First-principles data

Task: estimate the r2SCAN+U result for TlPbPuBr6 in P-31c.
Answer: Pu local moment 4.81 Bohr magnetons

Task: estimate the r2SCAN+U+rVV10 result for TlMoHBr6 in C2.
Answer: minimum H–Br interatomic distance 1.70 Å, minimum Mo–Br interatomic distance 2.59 Å and minimum Tl–Br interatomic distance 2.87 Å

Q: What does r2SCAN give for In5Bi in C2/m?
A: The product of resistivity and electron mean free path along the least favourable axis is 11.8 ×10⁻¹⁶ Ω m².

Q: What does r2SCAN give for Ti3NiIr2In2Ga in Amm2?
A: The ε2^inter(0.5 eV) is 6.8, the ε2^inter(0.75 eV) is 16, the ε2^inter(1 eV) is 38, the ε2^inter(1.25 eV) is 43, the ε2^inter(1.5 eV) is 40 and the ε2^inter(2 eV) is 27.

Q: What does r2SCAN give for Ca4AgGa3 in Pmm2?
A: The occupation n_4d per Ag atom is 9.8, the Ag 4d-band center vs. EF (occupied states) is -5.20 eV, the occupation n_4s per Ga atom is 1.5, the Ga 4s-band center vs. EF (occupied states) is -5.96 eV, the occupation n_4p per Ga atom is 2.9 and the Ga 4p-band center vs. EF (occupied states) is -1.61 eV.

Task: estimate the r2SCAN+rVV10 result for Na2InPuBr6 in R3.
Answer: minimum Pu–Br interatomic distance 2.88 Å, minimum Na–Br interatomic distance 2.89 Å and minimum In–Br interatomic distance 3.17 Å

Task: estimate the r2SCAN+rVV10 result for In3PTe3 in Pmn2_1.
Answer: principal EFG component Vzz at the P site -0.76 ×10²¹ V/m² and ηQ(P) 0.98

Task: estimate the HSE06 result for Rb2Sr2(CO3)3 in I2_13.
Answer: calculated direct gap Eg^dir 6.53 eV and calculated band gap including spin-orbit coupling 6.47 eV